First-principles data

| Crystal | Theory | Remark | E − E(P63/m) [meV atom⁻¹] |
|---|---|---|---|
| spinel silicon nitride | DFT (PBE) | doubtful: it includes the strain energy of another functional's geometry | 143.4 |